| formula | symmetry | system | method | remark | result |
|---|---|---|---|---|---|
| complex between the products ZrClF₃ and HF of the gas-phase ZrF₄ + HCl protolysis | - | total electron spin 0 | ωB97X-D3(BJ) | - | Zr-F distance (bond that the reaction breaks) 2.46 Å; Zr-F Mayer bond order (bond that the reaction breaks) 0.20; H-Cl distance (bond that the reaction breaks) 2.32 Å; H-Cl Mayer bond order (bond that the reaction breaks) 0.07; Zr-Cl distance (bond that the reaction forms) 2.40 Å; Zr-Cl Mayer bond order (bond that the reaction forms) 0.88 |
| a shorted capacitor of polar (Pca21) Hf0.5Zr0.5O2 (001) between Ti-ended TiN(111) electrodes | - | 4 cation planes thick, ordered alloy, rock-salt TiN strained to fit the film, abrupt single-domain model, polarization counted from cubic fluorite, polarity named as it started, planes counted from the interface that the polarization points away from | r2SCAN+rVV10 | not checked against measurements; the film didn't stay uniform, so its phase and any polarization are only the starting ones | out-of-plane polar cation-anion offset in cation plane 2 0.20 Å; out-of-plane polar cation-anion offset in cation plane 3 0.14 Å |
| CCC on CsCl-structured RuSi(110), mixed Ru/Si termination | - | - | rev-vdW-DF2 | this method missed its lab check | formation energy (against CH4(g) and H2(g)) 6.23 eV |
| Cu₂O(100) with 5.6 bridging OH/nm² (model of native copper oxide) | - | tricarbonyl(trimethylenemethane)ruthenium adsorbed on a full inhibitor layer of ethanol (bound by EtOH + OH* → C2H5O* + H2O; 5.6 per nm²), less one molecule per cell,, 1.43 nm² slab cell, gas phase at 10 Pa | transition-state theory on rev-vdW-DF2//r2SCAN+rVV10 | not checked against measurements; with estimated vibrations | log10 of the equilibrium fractional coverage by the intact molecule, ignoring reactions (250 °C) -9.2 |
| amorphous InGaZnO4 with 6.9 OH per nm² | - | reaction O-AlEt2* + H2O → O-AlEt(OH)* + C2H6 (co-reactant's ligand exchange; following O-H* + AlEt3 → O-AlEt2* + C2H6; the grafted Al is bonded to one O and one OH of the surface), 1.16 nm² cell | HSE06-D3(BJ)//r2SCAN+rVV10 | r2SCAN+rVV10 missed its lab check on barriers; one patch of a glass that a learned potential made; the reference surface relaxed to a lower form | activation barrier (from the adsorbed state) 0.83 eV; transition-state energy (relative to the separated reactants) 0.13 eV; reverse barrier (from the adsorbed products) 0.96 eV |
| C₂H₅* + O* → C₂H₄* + OH* step on the (111) surface of Cu | - | - | rev-vdW-DF2 | not checked against measurements | reaction energy (each species adsorbed separately) -0.46 eV |
| electron-induced dipolar dissociation of gaseous CH₂FCF₃ into F⁻ and rearranged CF₃CH₂⁺ | - | parent molecule: 1,1,1,2-tetrafluoroethane | CCSD(T)//ωB97X-D3(BJ) | not checked against measurements | thermochemical threshold energy at 0 K 10.37 eV |
| otherwise H-covered Ge(110) | - | band of the rock of PH2 bonded to Ge (one mode per cell) at the reacting site after the step PH3(g) → PH2* + H* (at two bonded surface atoms (bare Ge and bare Ge)), 1.4 nm² cell | r2SCAN+rVV10 | not checked against measurements; this method's intensities are noisy on Si and Ge, and weak ones by twofold or more; the product may have lower forms | infrared intensity (per cell, field normal to the surface) 0.0 km/mol |
| niobium metal | Im3̄m, #229 | (123)[1̄1̄1] shear loading, all other σ_ij = 0 | DFT-r2SCAN | the structure may change to another form before the highest stress | strain energy (at 2.4% shear strain) 0.5 meV/atom; strain energy (at 3.5% shear strain) 0.7 meV/atom; strain energy (at 5.2% shear strain) 2.0 meV/atom; strain energy (at 7% shear strain) 4.7 meV/atom; strain energy (at 10.5% shear strain) 14.7 meV/atom; strain energy (at 14% shear strain) 31.3 meV/atom |
| *CH₄ → *CH₃ + *H on the Ni/Si-terminated NiSi(111) facet | - | - | rev-vdW-DF2 | - | C-H distance in the transition state (breaking bond) 1.42 Å; magnitude of the transition state's imaginary frequency (rigid slab) 1239 cm-1; net Bader charge on the adsorbate in the transition state -0.30 e; zero-point correction to the forward barrier -0.13 eV |
| wurtzite AlN with Mg on 25% of the cation sites and Ta on 12.5% of the cation sites | - | stress-free, one quasi-random Al30Mg12Ta6N48 cell | DFT (LDA) | the same calculation in r2SCAN+rVV10 missed its lab check | optical permittivity perpendicular to c 5.13; optical permittivity along c 5.57 |
| O vacancy near the interface of SiO₂ deposited on the polar faces of GaN | - | interface 1, GaN (0001) (Ga face)/amorphous SiO₂, d = 0.7 Å into the SiO₂ | TASK | one site in one model; shallow levels aren't counted | stable charge with the Fermi level at the VBM of GaN 2 e; stable charge with the Fermi level at the CBM of GaN -1 e |
| perovskite SrTiO₃ with 1 Ti replaced by Hf in a supercell of 4 formula units | - | coherent (111) film in the P1 phase at +2% in-plane strain, pseudocubic frame with a ≤ b ≤ c | DFT-PBEsol | not checked against measurements; for one orientation of the dopants; omits the quantum motion that keeps real SrTiO3 non-polar; includes local shifts around the defects | mean polar displacement of Ti along a 0.072 Å; mean polar displacement of Ti along b 0.071 Å; mean polar displacement of Ti along c 0.099 Å |
| amorphous In-Ga-Zn oxide (In:Ga:Zn = 2:1:3) | - | O atom (bonded to 2 In and 1 Zn; 2.09 Å from the defect) at interstitial H (charge -1; as a hydroxyl; nearest metals Zn at 2.5 Å, Zn at 2.5 Å, Zn at 2.6 Å, In at 2.7 Å and In at 2.7 Å) | DFT-r2SCAN | not checked against measurements; a learned potential made the glass; metals trap two of the electrons, and in HSE06 such forms are almost never as stable as charge +1; includes a lasting rearrangement of the glass; without the cell's charged background, about 0.2 eV higher per unit of positive charge; with the core hole its sign may differ | initial-state O 1s binding-energy shift (relative to its element's mean in the defect-free film) -0.25 eV; initial-state O 1s binding-energy shift (relative to the same atom without the defect) -0.08 eV |
| atomic O adsorbed on Ru(0001) precovered with 1.3 dmbd per nm² | - | 1.59 nm² cell, dmbd: 2,3-dimethylbutadiene | rev-vdW-DF2 | - | shortest bond from adsorbate O to surface Ru 2.00 Å |
| amorphous SiO2 with 4.1 OH per nm² | - | reaction [CH3O3S]* + Ru(tmm)(CO)3 → [CH3O3S]Ru(tmm)(CO)2* + CO (Ru(tmm)(CO)3 = tricarbonyl(trimethylenemethane)ruthenium) at a full inhibitor layer of methanesulfonic acid (bound by MeSO3H + OH* → CH3SO3* + H2O; 3.4 per nm²), 1.45 nm² cell | HSE06-D3(BJ)//r2SCAN+rVV10 | not checked against measurements; from a constrained structure, not a true saddle; one patch of a glass that a learned potential made; the slab has a lower form | transition-state energy (relative to the separated reactants) 1.78 eV; activation barrier (from the adsorbed state) 2.47 eV |
| homogeneous gas reaction in which Zn(C₂H₅)₂ and Si₂H₆ swap ligands to yield ZnH(C₂H₅) and CH₃CH₂SiH₂SiH₃ | - | - | transition-state theory with Eckart tunneling on PBE0-D3(BJ)//ωB97X-D3(BJ) | not checked against measurements | log10 of the rate constant in cm³ molecule⁻¹ s⁻¹ (100 °C, high-pressure limit) -31.1; log10 of the rate constant in cm³ molecule⁻¹ s⁻¹ (200 °C, high-pressure limit) -27.7; log10 of the rate constant in cm³ molecule⁻¹ s⁻¹ (300 °C, high-pressure limit) -25.5; log10 of the rate constant in cm³ molecule⁻¹ s⁻¹ (400 °C, high-pressure limit) -23.9 |
| dimerized Si(100) (2×1) with a monolayer of Cl, one on each dimer atom | - | surface Cl atom (bonded to Si; 1.1 Å below the adsorbate-free surface's top heavy atom) beside intact adsorbed 1,3-dimethylimidazol-2-ylidene, coverage 0.85 × 10¹⁴ cm⁻² | HSE06 ΔSCF on r2SCAN+rVV10 geometries | a bond of the surface opens | core-level Cl 2p3/2 binding energy (from the vacuum level of the adsorbate-free surface, calibrated to one measured line) 202.81 eV |
| thermal ALD of Ir on Ir(111) from IrCp(CO)2, then NH3, then H2 | - | doses: 10 Pa for 2 s then 100 Pa for 10 s then 100 Pa for 10 s, with 5 s purges | a mean-field microkinetic model on rev-vdW-DF2 (worse than guessing on published processes) | this model missed its lab check; the precursor already loosens a ligand as it lands; the model has no sink for the precursor's carbon, so any that stays limits growth; self-limited growth, with solid C favoured | net Ir growth per cycle (400 °C) 2.9 atoms/nm² |
| La substitutional at the Mo site of freestanding single-layer 2H-MoS₂ | - | - | rev-vdW-DF2 | not checked against measurements | formation energy when neutral (from double-hcp La and bcc Mo) 2.56 eV |
| gas-phase dissociative ionization e⁻ + CuCp(N2) → CuCp⁺ + N2 + 2 e⁻ | - | - | B2GP-PLYP-D3(BJ)//ωB97X-D3(BJ) | not checked against measurements | thermochemical threshold energy at 0 K 8.81 eV |
| gaseous Hf(OMe)4 | - | name: tetramethoxohafnium | r2SCAN-D4//ωB97X-D3(BJ) | not checked against measurements | vertical ionization energy 8.54 eV; adiabatic ionization energy 8.75 eV |
| decomposition of adsorbed Al(acac)I2 to adsorbed Al(acac)I plus one I adatom on the Al/Ni termination of NiAl(110) | - | acac: acetylacetonate | harmonic transition-state theory on RPBE//rev-vdW-DF2 | - | log10 of the backward rate constant in s⁻¹ (300 °C, per site at unit coverages) -7.3; log10 of the reaction probability per collision from the gas (300 °C) -22.2 |
| gas-phase reaction between Al(CH₃)₂Cl and SiH₃ yielding Al(CH₃)₂ and SiH₃Cl by abstraction | - | - | PW6B95-D3(BJ)//ωB97X-D3(BJ) | - | reaction enthalpy at 298 K 55.6 kJ/mol |
| interstitial O in amorphous In-Ga oxide (In:Ga = 1:5) | - | at a site where it rests at charge 0 as a peroxide ion, with O bonded to Ga at 1.95 Å, Ga at 1.98 Å, and O bonded to Ga at 1.92 Å, In at 2.58 Å | DFT-r2SCAN | a learned potential made the glass; not checked against measurements, and a related check on crystals missed; a single hole may be bound too weakly; one site in one model | effective correlation energy U -0.02 eV |
| bare Mo(100) | - | removal of one surface atom as Mo(g), 0.79 nm² cell | rev-vdW-DF2//r2SCAN+rVV10 | not checked against measurements; an upper bound; r2SCAN+rVV10's magnetism here may be an artefact | removal energy (at the easiest site found, with any ligands taken from the surface) 7.12 eV |
| WSe₂ (bottom)/WSSe (top) bilayer with stacking sequence AbA BcB and Se-W-S planes in ascending order | - | stacking listed bottom to top, anions in uppercase, layers strained to a common in-plane lattice constant | DFT (LDA) | not checked against measurements | valence band maximum relative to the vacuum above -5.882 eV; conduction band minimum relative to the vacuum above -4.603 eV |
| wet-etch step in which aqueous F⁻ breaks the Ge-Si bond of the SiGe cluster model Ge(SiH₃)F₂-SiH₃ | - | extra explicit waters: 3, etchant: 1 M, mechanism: associative | ωB97M-V/SMD//B3LYP-D4 | this method missed its lab check; in ωB97M-V/SMD it lies below a neighboring minimum, so is no barrier from that side | Gibbs energy of the fourth transition state relative to the separated reactants (H transfer, 25 °C) 123.9 kJ/mol |
| gas-phase reaction As(CF3)Cl2 → AsCl2 + CF3 | - | - | CCSD(T)//PBE0-D3(BJ) | - | bond dissociation enthalpy at 298 K 236.7 kJ/mol |
| aqueous cleavage of the Hf-O bond of Hf(OH)3-OY(OH)2(H2O) (a cluster model of doped or mixed HfO2) by water | - | +3 explicit H2O, pure H2O, hydrolysis | PBE0-D3(BJ)/SMD//B3LYP-D4 | this method missed its lab check; the metal has fewer neighbors than in many solids, so may react far more easily than its film; the metal may hold too few waters; ωB97M-V's barriers on metals are below measured ones; forms with a further bridge, which can be much lower, were left out | Gibbs energy barrier at 25 °C (largest rise from the reactants or any minimum reached first) 54.5 kJ/mol; log10 of the Eyring rate per bond in s⁻¹ (25 °C, in pure water) 3.3 |
| the gas-phase reaction MoF3 → MoF2 + F | - | - | r2SCAN-D4//PBE0-D3(BJ) | - | bond dissociation enthalpy at 298 K 530.9 kJ/mol |
| the reaction vtms* → Si(CH3)2(CHCH2)* + CH3* on Al-terminated θ-CuAl2(001) | - | vtms: vinyltrimethylsilane, SiC5H12 | r2SCAN+rVV10//rev-vdW-DF2 | the same calculation in rev-vdW-DF2 missed its lab check | activation barrier from the adsorbed reactant 1.94 eV; energy of the transition state relative to the gas-phase reactant 0.24 eV |